Simulation summary

Compound & Space group & Functional & Result \\
\hline
ZrNiGe₂Si₂ & C2 & r2SCAN+rVV10 & density of states within about 0.2 eV of the Fermi level 0.474 states/eV per atom \\
Co₄AlSi₄ & P4/mmm & DFT (PBE) & largest spin moment on one atom 0.130 μB \\
ZrVRuSi2 & I-4m2 & DFT (PBEsol) & density of states within about 0.2 eV of the Fermi level 0.984 states/eV per atom \\
HfTaN2 & Amm2 & DFT (PBEsol) & computed band gap 0.00 eV \\